First-principles data

crystal  space group  system  expt.  functional  remark  result
Rb₂K₂SeS  Pmn2₁, No. 31  -  -  optB88-vdW  doubtful: it includes the strain energy of another functional's geometry  alloy formation enthalpy from the Pnma parent compounds RbKS and RbKSe 3.469 meV/atom
PdNb₂S₄Se₂  C2/m, No. 12  +1% [010] uniaxial strain  -  r2SCAN+D3(BJ)  -  length of lattice vector a 12.11 Å; unit cell dimension b 3.334 Å; lattice parameter c 9.939 Å; D_calc 5.270 g/cm^3; average nearest-neighbor distance 2.426 Å; minimum first-shell distance around Nb 2.481 Å
Y₂S₃  C2/c, No. 15  -  Y2S3 (monoclinic, P21/m): band gap = 2.58 eV  HISS+SOC  -  calculated energy band gap 3.15 eV
ZnIn2PbCl6  R3  -  -  HSE06  -  calculated lowest direct band-gap energy E_dir 3.649 eV; hole effective mass (harmonic mean over directions) 2.105 m_0; C11 32.67 GPa; C12 28.40 GPa; C13 14.61 GPa; C33 16.47 GPa
AgZn₂BO₄  I4̄2m, No. 121  -  -  PBEsol  -  ΘD (elastic) 411.5 K
MgSn4Se5  R-3m  -  -  HSE06  -  formation energy from the elements -0.56 eV/atom
ZnHgO2  C2/c  -1.5% biaxial strain in the (001) plane  -  LDA  -  calculated lowest direct band-gap energy E_dir 0.876 eV
HfNbSnC  P3̄m1, No. 164  -  -  r²SCAN  -  formation energy from the elements -0.69 eV/atom
Sc₆CuAuIn₄  I4/mmm, No. 139  (001)-plane biaxial strain: +3%, cell clamped out of plane  -  HSE06  -  density of states within about 0.4 eV of the Fermi energy 0.484 states/eV per atom; E_strain 19.15 meV/atom; ⟨σ∥⟩ (tension positive) 4.562 GPa
Ga₃Al₂AsSb₄  Imm2, No. 44  -  -  M06-SX  -  calculated lowest direct band-gap energy E_dir 1.050 eV
HgTl₂Cl₂  I4/mmm, No. 139  -  -  r²SCAN  without LO-TO splitting  highest Γ-point phonon frequency 142 cm^-1
Sc6P3TeSe2  C2/m  -  -  SevenNet-0 (machine-learned potential)  -  V/N 20.6 Å³/atom
Ca₂Co₂AgAuGe₄  C222, No. 21  -  -  HSE06  not the ground state; doubtful  alloy formation enthalpy from the I4̄m2 parent compounds CaCoAuGe₂ and CaCoAgGe₂ -0.475 meV/atom
Ca3Tl3Se2SCl3  Cm  -  -  r2SCAN+rVV10  -  V/N 28.7 Å³/atom
ScI₃  R3̄, No. 148  -3% (0001) biaxial strain  -  HSE06+D3  -  V/N 38.1 Å³/atom
BaCrF₆  R3̄m, No. 166  -  -  r²SCAN  without LO-TO splitting  highest Γ-point phonon frequency 618 cm^-1
LaScRu  P4/nmm, No. 129  -  -  PBEsol+DMFT  -  largest long-lived d-shell local moment in the paramagnetic state 0.043 Bohr magnetons; largest equal-time local magnetic moment of any d shell 1.466 Bohr magnetons; quasiparticle mass enhancement 1.024
Cs₂Li₄PSb  Pmm2, No. 25  -  -  r²SCAN  -  electron effective mass 0.29 m_0
Hf₃Te₂  I4/mmm, No. 139  (001)-plane biaxial strain: +1.5%, cell clamped out of plane  -  optB88-vdW  doubtful  E_strain 7.436 meV/atom
L12 Ni3Sn  Pm-3m  +3% biaxial strain in the (001) plane  -  HSE06  -  lowest optical phonon frequency at Γ (imaginary shown as negative) 122.0 cm^-1
Ba₄Mn₄Sn₃Ge  I4mm, No. 107  -  -  r²SCAN  not the ground state  formation energy from the elements -0.49 eV/atom
MoZr₃Nb₂N₆  P6̄m2, No. 187  -  -  r2SCAN+SOC  -  formation energy from the elements -1.37 eV/atom
Cs₂KNb₃O₉  P3m1, No. 156  -  -  PBEsol  -  static dielectric constant 18.0
ScBi3S6  R-3  -  -  SevenNet-l3i5 (machine-learned potential)  -  formation energy from the elements -0.71 eV/atom